1. CuZnBi intermetallic, Sn substituting for Bi in a sheet, 1 out of 8: r2SCAN+SOC (remark: doubtful) vacuum work function 4.0 eV
2. HfCu2Al (space group P63/mmc), (10-10) surface, 10.8 Å film: rev-vdW-DF2 vacuum work function 4.1 eV
3. monoclinic Pt$_{2}$NiCu$_{3}$ intermetallic (space group C2/m), (100) surface plane, film 11.7 angstroms in thickness: vdW-DF-C09 vacuum work function 4.8 eV
4. monoclinic platinum vanadium sulfide PtV$_{2}$S$_{6}$ (space group C2/m), atomically thin sheet, 2-layer: r2SCAN meta-GGA vacuum work function 5.6 eV